Simulation summary

Crystal; Case; Theory; Remark; r(F_ads–Si_surf) [Å]; Vertical offset Δz from the highest non-H atom of the pre-adsorption surface [Å]
p(2×2) asymmetric-dimer reconstruction of clean Si(100); F atom (bonded to Si of the surface) of reacted HF (split into F (on Si) and H (on Si)), θ = 0.85 nm⁻²; r²SCAN+rVV10; other products may be lower; 1.61; 1.2